Calculated properties

Compound	Space group	Theory	Remark	Energy relative to the composition-weighted average of Zn3SSe2 and Zn3STe2 in their Cc forms [meV per atom]
SSeTeZn3	Cc	HSE06 hybrid DFT	doubtful: it includes the strain energy of another functional's geometry	8.749
S2SeTe3Zn6	P1	DFT-LDA	doubtful: it includes the strain energy of another functional's geometry	7.350